Computed values

Compound; Symmetry; Functional; Computed band gap [eV]
Ba2Pd3InSn4; P-4m2; r2SCAN meta-GGA; 0.00
MgRu6Si5; Immm; r2SCAN meta-GGA; 0.00
Mn3Pd12Ga; P4/mmm; r2SCAN meta-GGA; 0.00
Fe5Ir; Cmmm; r2SCAN meta-GGA; 0.00